Computed values

crystal; space group; theory; remark; result
Sc6Bi3SbTe2; C2; SOGGA; -; density of states within about 0.4 eV of the Fermi level 0.490 states/eV per atom
Nb4PdPt3Ge4; Pm, no. 6; r2SCAN meta-GGA; -; "density of states within about 0.4 eV of the Fermi level 0.548 states/eV per atom; shear modulus (Hill average) 64.34 GPa; Young's modulus (Hill average) 174.5 GPa; energy of mixing from NbPtGe and NbPdGe in the Pnma structure -3.199 meV/atom; Poisson's ratio (Hill average) 0.356; longitudinal speed of sound in a polycrystal 4.950 km/s"
Zr3VIn2C2; P3m1, no. 156; SCAN+rVV10; doubtful: a missing or small moment may come from starting with too little spin, or none; density of states within about 0.4 eV of the Fermi level 0.415 states/eV per atom
Ru2Co3Cu5; P-6m2, no. 187; OFR2; -; "density of states within about 0.4 eV of the Fermi level 0.777 states/eV per atom; spin polarisation near the Fermi level -11.48 %; largest spin moment on one atom 1.531 μB"